| Formula | Symmetry | Case | Theory | Remark | Result |
|---|---|---|---|---|---|
| O-covered Ir(111) (0.25 ML, fcc sites, 2×2) | - | C atom (in C5H4N; bonded to H and 2 C; one of 3 alike) of reacted pyridine (split into C5H4N (on Ir and O) and H (on Ir)), coverage 0.98 per nm² | PBEsol ΔSCF on r²SCAN+rVV10 geometries | not checked against measurements; other products may be lower | core-level C 1s binding-energy shift (relative to C bonded to H and 2 C in gaseous pyridine, a mean over 3 such atoms, after adding the adsorbate-free surface's work function) -1.17 eV |
| OsAl | Pm-3m | Ag on Al's site | PBEsol on r²SCAN geometries | not checked against measurements | solution energy (against bulk Ag and bulk Al) 3.30 eV |
| HfSSe/HfSe₂ heterobilayer (HfSSe on top, ordered S-Hf-Se from the bottom) at the midpoint between the AbC AbC and AbC BcA stackings | - | sites lettered from the bottom, anions in capitals, strained to a common lattice | optB86b-vdW | not checked against measurements | electrostatic potential step (vacuum above minus below) -29.8 mV |
| reactant complex of the gas-phase insertion TaH3Cp2 + SiCl2 → TaH2(SiHCl2)Cp2 | - | singlet | r²SCAN-D4//ωB97X-D3(BJ) | not checked against measurements | enthalpy at 298 K relative to the separated reactants -88.7 kJ/mol |
| (0001)-oriented 4H-SiC with a single OH attached to every outermost silicon atom | - | F atom (in F5W; bonded to W; accepting an H bond from O; one of 4 alike) of the adsorbed product of the step O-H* + WF6 → O-WF5* + HF, coverage 1.02 per nm² | r²SCAN ΔSCF on r²SCAN+rVV10 geometries | its lab check passed, but had no case like this; an idealized termination; the product may have lower forms; less sure, as electrons probably drifted into a level that the hole pulls down | core-level F 1s binding energy (from the vacuum level of the adsorbate-free surface, calibrated to one measured line) 690.86 eV |
| amorphous In-Ga oxide (In:Ga = 1:1) | - | In atom (bonded to 5 O and 1 H; to 6 O without the defect; 2.06 Å from the defect) at an O vacancy holding two H (charge 0; as two H on metals; the missing O was bonded to 2 In and 1 Ga; nearest metals Ga at 1.7 Å, In at 2.2 Å, In at 2.2 Å, In at 3.6 Å and Ga at 3.7 Å) | r2SCAN meta-GGA | such values missed their lab check, which had only other elements; a learned potential made the glass; the sign means little, as η is near 1 | quadrupole coupling C_Q of ¹¹⁵In -293 MHz; field-gradient asymmetry η 0.98 |
| GaN:Sr,Ti (25 and 25 cat%, respectively), layered hexagonal structure with the layers fixed flat | - | stress-free, one quasi-random Ga24Sr12Ti12N48 cell | r²SCAN+rVV10 | - | effective coordination number of N 3.0; mean bond length of N 1.970 Å |
| Si-O bond-breaking step in wet etching of Sn silicate by aqueous OH⁻ (cluster model SiF₃-OSn(OH)₃) | - | 3 further explicit waters, etchant at 1 mol/L, associative path | PBE0-D3(BJ)/SMD//B3LYP-D4 | this method missed its lab check; in ωB97M-V/SMD it lies below a neighboring minimum, so is no barrier from that side; includes the metal's uptake of water; the metal may hold too few waters; forms with a further bridge, which can be much lower, were left out | Gibbs energy of the fourth transition state relative to the separated reactants (H transfer, 25 °C) -91.0 kJ/mol |
| diamond-cubic Ge | Fd-3m, #227 | substitutional Na impurity (Na(Ge)), charge -3, Na relaxed off the site, like an interstitial beside a vacancy, no free-carrier scattering, 1e20 defects/cm³, 300 K, relaxation-time approximation | PBEsol (partly with r²SCAN force constants) + T-matrix and Boltzmann transport | the same calculation in r2SCAN missed its lab check on dopants that give free carriers; from a small supercell, whose images affect the defect strongly; the host's gap nearly or wholly closes in this functional; rough, as an atom is too loosely held to be harmonic; sensitive to a small gap between the defect's levels | phonon frequency (below which 50% of the heat is carried) 0.75 THz; phonon mean free path (below which 50% of the heat is carried) 870 nm |
| HfO₂/SiO₂ dielectric stack on the (001) surface of Si₀.₅Ge₀.₅ constrained in plane to the Si lattice constant | - | O atom (bonded to 1 Si at 1.64 Å and 1 Hf at 1.96 Å with an angle of 127°; 2.0 Å into the amorphous SiO2 from the SiO2/HfO2 interface nearest the channel's upper face) in a stack | r²SCAN ΔSCF on HSE06 geometries | atoms' shifts narrowly missed their lab check; one small model of the interface; the alloy is an ordered stand-in; a final state kept from drawing electrons into an empty level | core-level O 1s binding-energy shift (relative to the mean line inside the amorphous SiO2 on the channel's upper face) -0.74 eV |
| β-Si3N4(0001) with 6.0 NH2 and 6.0 NH per nm² | - | those unreacted N-H bonds that were held in place (15 per cell) around the step Ru(dmbd)(CO)3 → Ru(dmbd)(CO)2* + CO (dmbd = 2,3-dimethylbutadiene), 1.5 nm² cell | finite-field PBEsol | not checked against measurements; the product may have lower forms; each bond is taken as a local mode | summed infrared intensity of their stretches (after the step, field normal to the surface) 143 km/mol |
| Ru substituting for Ni at the Σ3 (111)[1-10] symmetric tilt grain boundary in CsCl-type NiAl | - | 7.04 solute atoms per nm² | r²SCAN + Landauer transport | this method missed its lab check on pure metals' clean boundaries; may not be converged | specific resistance added to the clean boundary's 0.404 fΩ m²; specific resistance 1.10 fΩ m²; mean electron reflection probability 54.4 %; Landauer conductance per area 0.4931 ×10¹⁵ S/m² |
| hexagonal La₂O₃ | - | substitutional Cu impurity at the La site (Cu(La)), charge +1, spin 1/2, about C1 symmetry, nucleus: La with 7 O at 2.26 to 2.80 Å, 2.75 Å from the atom with the most spin | DD-PBE0 on HSE06 geometries | a lower, rearranged state exists; the isotropic part lacks core polarization | isotropic ¹³⁹La hyperfine coupling a -13.1 MHz; axial ¹³⁹La hyperfine coupling b (A∥ = a + 2b) -1.48 MHz |
| ordered Hf₀.₅Zr₀.₅O₂ | Pc, #7 | Si–Sc defect pair (Si(Hf)–Sc(Hf)), polar orthorhombic phase, Hf and Zr in alternate (001) planes, charge 0, spin 1/2, about C1 symmetry, nucleus: Si with 6 O at 1.76 to 1.88 Å, part of the defect, 1.76 Å from the atom with the most spin | HSE06 hybrid DFT | a lower, rearranged state exists | net spin on the atom (in its Voronoi cell) -0.013 electrons; net s spin on the atom (in its PAW sphere) -0.004 electrons; net p spin on the atom (in its PAW sphere) -0.008 electrons; net d spin on the atom (in its PAW sphere) -0.002 electrons |
| Al_Hf at the 180° domain wall on (010) in polar orthorhombic Hf₀.₅Zr₀.₅O₂ (space group Pca2_1) | - | with the tetragonal pattern kept and the polar layers in register, cations ordered in planes that alternate along c, at -1% biaxial strain across the polar axis, charge -1, defect at (0, 0, 0) of the non-polar parent's cell, one defect per 53 Å² of wall, wall moving with oxygen staying in its cation tetrahedron | r²SCAN+rVV10 | not checked against measurements | barrier for the same area of wall without the defect 0.097 eV |
| Mo | Im-3m | cleavage through a sheet of Be on Mo sites in the (100) plane, 2.52 Be per nm² or 1 per 4 primitive cells of the plane, neutral cell, cut between atomic planes 1.58 Å apart | r2SCAN meta-GGA | this method missed its lab check; r2SCAN probably overstates the clean faces' magnetism | change in the relaxed work of separation per Be atom (its segregation energy from the crystal to the new surface, negative if it embrittles) -1.53 eV; relative change in the relaxed work of separation (from the pure crystal's) -9.1 % |
| loss of one H atom from adsorbed CH₂CHC to the surface, forming CHCHC* and H*, on Si-terminated Mo₅Si₃(110) | - | - | optB88-vdW//rev-vdW-DF2 | the same calculation in rev-vdW-DF2 missed its lab check | activation barrier from the adsorbed reactant 1.45 eV |
| cubic TaC | Fm-3m, #225 | substitutional Mg impurity at the Ta site (Mg(Ta)), rich limits set by the pure elements or spontaneous vacancies, ignoring other compounds | RPBE on r²SCAN geometries | not checked against measurements | solution energy (Ta-rich, Mg from bulk Mg) 0.44 eV; solution energy (C-rich, Mg from bulk Mg) 0.02 eV |
| a 6-layer stack of WS2 in AbA BcB CaC BcB AbA BcB stacking | - | sites lettered from the bottom, anions in capitals | optB86b-vdW | not checked against measurements; this method probably binds layers somewhat too strongly | interlayer binding energy (per interface) 25.14 meV/Å² |
| SiMe3(NMe2) adsorbed on bare GaSb(110) | - | coverage 0.63 per nm², intact | ωB97M-V//r²SCAN+rVV10 | the same calculation in r2SCAN+rVV10 missed its lab check | adsorption energy (negative if bound) -1.21 eV |
| amorphous Ga2O3 | - | Ga atom (bonded to 4 O; 3.96 Å from the defect) at an O vacancy holding two H (charge 0; as two H on metals; the missing O was bonded to 3 Ga; nearest metals Ga at 1.8 Å, Ga at 1.9 Å, Ga at 2.0 Å, Ga at 2.8 Å and Ga at 3.2 Å) | HSE06 on r²SCAN geometries | such values missed their lab check; a learned potential made the glass; the sign means little, as η is near 1 | quadrupole coupling C_Q of ⁷¹Ga -9.1 MHz |
| reaction 151/5 CuAl(s) + Cu(hfac)(cod)(g) → 52/15 Cu9Al4(s) + 2/3 Al2O3(s) + 13/4 Al4C3(s) + 2 AlF3(s) + 13/4 CH4(g) | - | cod: 1,5-cyclooctadiene, hfac: hexafluoroacetylacetonate | r²SCAN+rVV10//rev-vdW-DF2 | this method missed its lab check, putting depositions too far uphill | electronic reaction energy -30.35 eV; reaction free energy with each gas at 1 bar (200 °C) -31.41 eV; reaction free energy with each gas at 1 bar (300 °C) -31.51 eV; reaction free energy with each gas at 1 bar (400 °C) -31.64 eV |
| AlSb | F-43m | C on Sb's site at the Sb core of the 30° Shockley partial, Burgers vector 1/6⟨112⟩, line along ⟨110⟩, glide plane (111), core structure: glide set, with its core atoms paired along the line, one defect per 17.5 Å of line | HSE06 on r²SCAN geometries | the same calculation in r2SCAN missed its lab check in Si; includes the potential of a charged line, which depends on the cell | binding energy to the dislocation (positive if they attract, charge -1) 0.75 eV |
| hydroxylated m-HfO₂(001) (7.6 bridging OH nm⁻²) | - | reaction O-H* + O-AlMe(OiPr)* → (O)2Al(OiPr)* + CH4 (later ligand exchange; following O-H* + AlMe2(OiPr) → O-AlMe(OiPr)* + CH4; the grafted Al is bonded to two O and one OH of the surface), 1.06 nm² cell | HSE06-D3(BJ)//r²SCAN+rVV10 | not checked against measurements | reaction energy (to the separated products) 0.15 eV; reaction energy (to the adsorbed products, before desorption) -0.15 eV; desorption energy of the gaseous product 0.30 eV |